{"compound": "gaseous IrH2F2", "system": "name: difluorodihydridoiridium", "method": "binary-encounter-Bethe (BEB) theory on G0W0 levels//ωB97X-D3(BJ)", "remark": "not checked against measurements", "rate coefficient for ionization by electron impact (Maxwell–Boltzmann distribution, k_BT_e = 2 eV) [m³/s]": 1.3e-16, "rate coefficient for ionization by electron impact (Maxwell–Boltzmann distribution, k_BT_e = 3 eV) [m³/s]": 1.3e-15, "rate coefficient for ionization by electron impact (Maxwell–Boltzmann distribution, k_BT_e = 5 eV) [m³/s]": 9.5e-15, "rate coefficient for ionization by electron impact (Maxwell–Boltzmann distribution, k_BT_e = 10 eV) [m³/s]": 5.5e-14}
{"compound": "gaseous Ir(allyl)", "system": "name: (allyl)iridium", "method": "binary-encounter-Bethe (BEB) theory on G0W0 levels//ωB97X-D3(BJ)", "remark": "not checked against measurements", "rate coefficient for ionization by electron impact (Maxwell–Boltzmann distribution, k_BT_e = 2 eV) [m³/s]": 2.1e-15, "rate coefficient for ionization by electron impact (Maxwell–Boltzmann distribution, k_BT_e = 3 eV) [m³/s]": 1e-14, "rate coefficient for ionization by electron impact (Maxwell–Boltzmann distribution, k_BT_e = 5 eV) [m³/s]": 4.4e-14, "rate coefficient for ionization by electron impact (Maxwell–Boltzmann distribution, k_BT_e = 10 eV) [m³/s]": 1.7e-13}
{"compound": "gaseous Al(NCO)", "system": "name: (isocyanato)aluminium", "method": "binary-encounter-Bethe (BEB) theory on G0W0 levels//ωB97X-D3(BJ)", "remark": "not checked against measurements", "rate coefficient for ionization by electron impact (Maxwell–Boltzmann distribution, k_BT_e = 2 eV) [m³/s]": 3.5e-16, "rate coefficient for ionization by electron impact (Maxwell–Boltzmann distribution, k_BT_e = 3 eV) [m³/s]": 2.4e-15, "rate coefficient for ionization by electron impact (Maxwell–Boltzmann distribution, k_BT_e = 5 eV) [m³/s]": 1.4e-14, "rate coefficient for ionization by electron impact (Maxwell–Boltzmann distribution, k_BT_e = 10 eV) [m³/s]": 6.2e-14}
{"compound": "gaseous Mo(OMe)", "system": "name: methoxomolybdenum", "method": "binary-encounter-Bethe (BEB) theory on G0W0 levels//ωB97X-D3(BJ)", "remark": "not checked against measurements", "rate coefficient for ionization by electron impact (Maxwell–Boltzmann distribution, k_BT_e = 2 eV) [m³/s]": 1.1e-15, "rate coefficient for ionization by electron impact (Maxwell–Boltzmann distribution, k_BT_e = 3 eV) [m³/s]": 5.9e-15, "rate coefficient for ionization by electron impact (Maxwell–Boltzmann distribution, k_BT_e = 5 eV) [m³/s]": 2.7e-14, "rate coefficient for ionization by electron impact (Maxwell–Boltzmann distribution, k_BT_e = 10 eV) [m³/s]": 1.1e-13}
{"compound": "gaseous IrHF2", "system": "name: difluorohydridoiridium", "method": "binary-encounter-Bethe (BEB) theory on G0W0 levels//ωB97X-D3(BJ)", "remark": "not checked against measurements", "rate coefficient for ionization by electron impact (Maxwell–Boltzmann distribution, k_BT_e = 2 eV) [m³/s]": 1.5e-16, "rate coefficient for ionization by electron impact (Maxwell–Boltzmann distribution, k_BT_e = 3 eV) [m³/s]": 1.3e-15, "rate coefficient for ionization by electron impact (Maxwell–Boltzmann distribution, k_BT_e = 5 eV) [m³/s]": 9.5e-15, "rate coefficient for ionization by electron impact (Maxwell–Boltzmann distribution, k_BT_e = 10 eV) [m³/s]": 5.3e-14}
{"compound": "gaseous dioxane", "system": "name: 1,4-dioxane", "method": "binary-encounter-Bethe (BEB) theory on G0W0 levels//ωB97X-D3(BJ)", "remark": "not checked against measurements", "rate coefficient for ionization by electron impact (Maxwell–Boltzmann distribution, k_BT_e = 2 eV) [m³/s]": 2.3e-16, "rate coefficient for ionization by electron impact (Maxwell–Boltzmann distribution, k_BT_e = 3 eV) [m³/s]": 2.1e-15, "rate coefficient for ionization by electron impact (Maxwell–Boltzmann distribution, k_BT_e = 5 eV) [m³/s]": 1.5e-14, "rate coefficient for ionization by electron impact (Maxwell–Boltzmann distribution, k_BT_e = 10 eV) [m³/s]": 8.5e-14}
{"compound": "gaseous HfF", "system": "name: hafnium monofluoride", "method": "binary-encounter-Bethe (BEB) theory on Hartree-Fock orbitals with an ωB97M-V threshold", "remark": "not checked against measurements; its ionization threshold is unsure", "rate coefficient for ionization by electron impact (Maxwell–Boltzmann distribution, k_BT_e = 2 eV) [m³/s]": 1.5e-15, "rate coefficient for ionization by electron impact (Maxwell–Boltzmann distribution, k_BT_e = 3 eV) [m³/s]": 6.6e-15, "rate coefficient for ionization by electron impact (Maxwell–Boltzmann distribution, k_BT_e = 5 eV) [m³/s]": 2.5e-14}
{"compound": "gaseous GeF2(NH2)2", "system": "name: diaminodifluorogermane", "method": "binary-encounter-Bethe (BEB) theory on G0W0 levels//ωB97X-D3(BJ)", "remark": "not checked against measurements", "rate coefficient for ionization by electron impact (Maxwell–Boltzmann distribution, k_BT_e = 2 eV) [m³/s]": 1.1e-16, "rate coefficient for ionization by electron impact (Maxwell–Boltzmann distribution, k_BT_e = 3 eV) [m³/s]": 1.1e-15, "rate coefficient for ionization by electron impact (Maxwell–Boltzmann distribution, k_BT_e = 5 eV) [m³/s]": 9e-15, "rate coefficient for ionization by electron impact (Maxwell–Boltzmann distribution, k_BT_e = 10 eV) [m³/s]": 5.6e-14}
{"compound": "gaseous Htfac", "system": "name: trifluoroacetylacetone (enol)", "method": "binary-encounter-Bethe (BEB) theory on G0W0 levels//ωB97X-D3(BJ)", "remark": "not checked against measurements", "rate coefficient for ionization by electron impact (Maxwell–Boltzmann distribution, k_BT_e = 2 eV) [m³/s]": 1.8e-16, "rate coefficient for ionization by electron impact (Maxwell–Boltzmann distribution, k_BT_e = 3 eV) [m³/s]": 1.7e-15, "rate coefficient for ionization by electron impact (Maxwell–Boltzmann distribution, k_BT_e = 5 eV) [m³/s]": 1.3e-14, "rate coefficient for ionization by electron impact (Maxwell–Boltzmann distribution, k_BT_e = 10 eV) [m³/s]": 8.5e-14}
{"compound": "gaseous TiCl3(dmae)", "system": "name: trichloro(2-dimethylaminoethoxo)titanium", "method": "binary-encounter-Bethe (BEB) theory on G0W0 levels//ωB97X-D3(BJ)", "remark": "not checked against measurements", "rate coefficient for ionization by electron impact (Maxwell–Boltzmann distribution, k_BT_e = 2 eV) [m³/s]": 5.7e-16, "rate coefficient for ionization by electron impact (Maxwell–Boltzmann distribution, k_BT_e = 3 eV) [m³/s]": 5.2e-15, "rate coefficient for ionization by electron impact (Maxwell–Boltzmann distribution, k_BT_e = 5 eV) [m³/s]": 3.7e-14, "rate coefficient for ionization by electron impact (Maxwell–Boltzmann distribution, k_BT_e = 10 eV) [m³/s]": 2e-13}
{"compound": "gaseous MoF3", "system": "name: molybdenum trifluoride", "method": "binary-encounter-Bethe (BEB) theory on G0W0 levels//ωB97X-D3(BJ)", "remark": "not checked against measurements", "rate coefficient for ionization by electron impact (Maxwell–Boltzmann distribution, k_BT_e = 2 eV) [m³/s]": 1.3e-16, "rate coefficient for ionization by electron impact (Maxwell–Boltzmann distribution, k_BT_e = 3 eV) [m³/s]": 1.1e-15, "rate coefficient for ionization by electron impact (Maxwell–Boltzmann distribution, k_BT_e = 5 eV) [m³/s]": 7.7e-15, "rate coefficient for ionization by electron impact (Maxwell–Boltzmann distribution, k_BT_e = 10 eV) [m³/s]": 4.5e-14}
{"compound": "gaseous Sb(SiH3)2", "system": "name: bis(silyl)antimony", "method": "binary-encounter-Bethe (BEB) theory on G0W0 levels//ωB97X-D3(BJ)", "remark": "not checked against measurements", "rate coefficient for ionization by electron impact (Maxwell–Boltzmann distribution, k_BT_e = 2 eV) [m³/s]": 8.5e-16, "rate coefficient for ionization by electron impact (Maxwell–Boltzmann distribution, k_BT_e = 3 eV) [m³/s]": 5.7e-15, "rate coefficient for ionization by electron impact (Maxwell–Boltzmann distribution, k_BT_e = 5 eV) [m³/s]": 3.1e-14, "rate coefficient for ionization by electron impact (Maxwell–Boltzmann distribution, k_BT_e = 10 eV) [m³/s]": 1.3e-13}